Computed values

hafnium zirconium niobium nitride (HfZr<sub>3</sub>Nb<sub>2</sub>N<sub>6</sub>) (space group P3m1, no. 156), (0001) in-plane biaxial strain of -0.5%; GGA-PBEsol (remark: doubtful); total energy per atom referenced to zero strain: 0.896 meV/atom
mercury zinc sulfide (HgZnS<sub>2</sub>) (space group P3m1, no. 156); LDA; elastic tensor component C<sub>13</sub>: 68.94 GPa; elastic tensor component C<sub>33</sub>: 143.6 GPa; elastic tensor component C<sub>44</sub>: 5.37 GPa
W<sub>4</sub>Se<sub>5</sub>Te<sub>3</sub> (space group P3m1, no. 156), (0001) in-plane biaxial strain of -2.4%; PET-OMAD-S+D3(BJ) (machine-learned potential); volume per atom: 20 Å3/atom
tantalum germanide (TaGe<sub>2</sub>) (space group P6<sub>2</sub>22, no. 180), uniaxially strained by -1.5% along [0001]; optB88-vdW; mean density of states in a window of roughly ±0.2 eV centred on E<sub>F</sub>: 0.360 states/eV per atom; tension-positive uniaxial stress: -5.679 GPa
gallium oxide (Ga<sub>2</sub>O<sub>3</sub>) (space group R-3, no. 148); AM05; calculated direct gap E<sub>g</sub>,dir: 2.979 eV; vs observed: Ga2O3 (β, C2/m): smallest direct gap = 4.9 eV (ARPES)
GeSnO<sub>3</sub> (space group Amm2, no. 38); GGA-PBE; calculated bandgap energy: 1.1 eV
Si<sub>2</sub>GeSn (space group P3m1, no. 156), uniaxially strained by +3% along [11-20]; LDA; average transverse strain: -0.785 %
TaCrTiC (space group P-3m1), at 15 GPa; r²SCAN; mean density of states in a window of roughly ±0.2 eV centred on E<sub>F</sub>: 0.843 states/eV per atom
Pt<sub>3</sub>PdSiGe<sub>3</sub> (space group Pm, no. 6), (010) in-plane biaxial strain of +1.6%; SevenNet-l3i5 (machine-learned potential); volume per atom: 17 Å3/atom
iridium niobium sulfide (IrNbS) (space group Pmn2<sub>1</sub>, no. 31), keeping the IrSbS lattice; HSE06@PBE (remark: doubtful); calculated direct gap E<sub>g</sub>,dir: 1.223 eV
PbIBr (space group P4/nmm, no. 129); GGA-PBE; calculated bandgap energy: 1.5 eV
RuNiAl<sub>4</sub> intermetallic (space group R-3m, no. 166); GGA-PBEsol; volume per atom: 16 Å3/atom